cubic BAs, Er on B's site
functional: DD-RSH-CAM
Er–As nearest-neighbour bond length for charge +2: 2.48 Å
erbium displacement from the lattice site in the +2 charge state: 0.93 Å
Er–As nearest-neighbour bond length for charge +1: 2.51 Å
erbium displacement from the lattice site in the +1 charge state: 0.90 Å
Er–As nearest-neighbour bond length for charge 0: 2.45 Å
erbium displacement from the lattice site in the 0 charge state: 1.08 Å